Computed values

crystal; space group; system; method; remark; result
C28H10F8Se4; P21/c; on the lattice of C28H10F8S4; r2SCAN+D3(BJ); doubtful; harmonic average of the effective mass of holes over crystal directions 1.633 m₀
C10H14O4Pt; P-1; at 2 GPa; optB88-vdW; doubtful; harmonic average of the effective mass of holes over crystal directions 1.584 m₀
WMoS3Te; -; sheet; GLLB-SC; doubtful; harmonic average of the effective mass of holes over crystal directions 3.019 m₀
Mg2AgAlTe4; #121; -1% biaxial strain in the (100) plane; r2SCAN+rVV10; -; "harmonic average of the effective mass of holes over crystal directions 0.469 m₀; E_strained − E_unstrained 0.886 meV per atom; mean in-plane stress (negative in compression) -0.443 GPa"
RbVCl6; #12; -; vdW-DF-C09; doubtful; harmonic average of the effective mass of holes over crystal directions 1.017 m₀
C5H4N2O3Se2; #2; at 2 GPa; rVV10; doubtful; harmonic average of the effective mass of holes over crystal directions 1.993 m₀
PtN2; #205; +1.6% biaxial strain in the (001) plane; GGA-PBEsol; -; "harmonic average of the effective mass of holes over crystal directions 0.234 m₀; E_strained − E_unstrained 11.37 meV per atom; mean in-plane stress (negative in compression) 12.51 GPa"
RbKZnSe; #216; -; AM05+U; -; "harmonic average of the effective mass of holes over crystal directions 0.634 m₀; shear modulus (VRH average) 8.89 GPa; Hill Young's modulus E_H 22.36 GPa; single-crystal elastic constant C11 23.97 GPa; single-crystal elastic constant C12 11.05 GPa"
PtSn4S10; #164; -; r2SCAN+rVV10; -; harmonic average of the effective mass of holes over crystal directions 2.009 m₀
YLu2TaO7; #63; +2.25% biaxial strain in the (001) plane; r²SCAN; -; "harmonic average of the effective mass of holes over crystal directions 1.580 m₀; E_strained − E_unstrained 11.88 meV per atom; mean in-plane stress (negative in compression) 6.785 GPa"
PbZnSSe; #186; -; GGA-PBEsol; -; harmonic average of the effective mass of holes over crystal directions 0.613 m₀
Pb5GeSe3S3; #123; -; r²SCAN; -; "harmonic average of the effective mass of holes over crystal directions 0.127 m₀; shear modulus (VRH average) 29.57 GPa; Hill Young's modulus E_H 75.09 GPa; single-crystal elastic constant C11 97.08 GPa; single-crystal elastic constant C12 55.20 GPa"
MgSiO3 post-perovskite; #63; +1.2% uniaxial strain along [100]; HSE06; doubtful; harmonic average of the effective mass of holes over crystal directions 1.158 m₀
Zn2SnSiO6; #146; -; GGA-PBEsol; -; "harmonic average of the effective mass of holes over crystal directions 2.333 m₀; shear modulus (VRH average) 101.9 GPa; Hill Young's modulus E_H 264.3 GPa; single-crystal elastic constant C11 397.6 GPa; single-crystal elastic constant C12 170.1 GPa"
Rb3SbSeTe3; #160; -; GGA-PBEsol; -; "harmonic average of the effective mass of holes over crystal directions 1.004 m₀; single-crystal elastic constant C11 15.35 GPa; single-crystal elastic constant C12 8.75 GPa; single-crystal elastic constant C13 8.36 GPa; single-crystal elastic constant C33 20.45 GPa"
Zn2Al2N2SO; Pm; -; vdW-DF-C09; -; harmonic average of the effective mass of holes over crystal directions 0.524 m₀
Fr2NiH4; #139; at 4.5 GPa; HSE06; doubtful; harmonic average of the effective mass of holes over crystal directions 6.813 m₀
SnS2; #227; +3.6% shear strain between [001] and [110]; HLE16; doubtful; harmonic average of the effective mass of holes over crystal directions 1.279 m₀
GeS2; I-42d; +2% biaxial strain in the (100) plane; PBEsol+D3(BJ); -; "harmonic average of the effective mass of holes over crystal directions 0.505 m₀; E_strained − E_unstrained 3.721 meV per atom; mean in-plane stress (negative in compression) 1.332 GPa"
C6H4BCl3N2Se; #12; at 4.5 GPa; r2SCAN+rVV10; doubtful; harmonic average of the effective mass of holes over crystal directions 1.700 m₀
CClAs; #107; at 1.5 GPa; PBEsol+D3(BJ); -; "harmonic average of the effective mass of holes over crystal directions 0.854 m₀; single-crystal elastic constant C11 13.30 GPa; single-crystal elastic constant C12 20.02 GPa; single-crystal elastic constant C13 6.68 GPa; single-crystal elastic constant C33 46.68 GPa"
BP; #194; +1.5% biaxial strain in the (0001) plane; rev-vdW-DF2; -; "harmonic average of the effective mass of holes over crystal directions 0.356 m₀; E_strained − E_unstrained 10.90 meV per atom; mean in-plane stress (negative in compression) 6.601 GPa"
HgAlBSnO6; #146; -; GGA-PBEsol; doubtful; harmonic average of the effective mass of holes over crystal directions 1.817 m₀
CaCdPH; #186; -; GLLB-SC; -; harmonic average of the effective mass of holes over crystal directions 0.652 m₀
C18H8N4O2; #12; at 4 GPa; HSE06+D3; doubtful; harmonic average of the effective mass of holes over crystal directions 1.573 m₀
In2AlP2As; #8; -; GGA-PBEsol; -; harmonic average of the effective mass of holes over crystal directions 0.167 m₀
Sc4Ta3NbO16; #5; -; GGA-PBEsol; -; harmonic average of the effective mass of holes over crystal directions 2.341 m₀
Sr2AuP; #160; on the lattice of Ba2AuP; GGA-PBEsol; doubtful; harmonic average of the effective mass of holes over crystal directions 1.596 m₀
AgAlSe2O8; C2/m; at 4 GPa; TPSS; doubtful; harmonic average of the effective mass of holes over crystal directions 2.215 m₀
C8H12; #15; at 4 GPa; LDA; -; harmonic average of the effective mass of holes over crystal directions 4.517 m₀
BaBe2CdB2O6F2; #147; -; GGA-PBEsol; doubtful; harmonic average of the effective mass of holes over crystal directions 1.913 m₀
AgPbSeF; #129; -2% biaxial strain in the (001) plane; r²SCAN; -; "harmonic average of the effective mass of holes over crystal directions 0.829 m₀; E_strained − E_unstrained 4.901 meV per atom; mean in-plane stress (negative in compression) -1.896 GPa"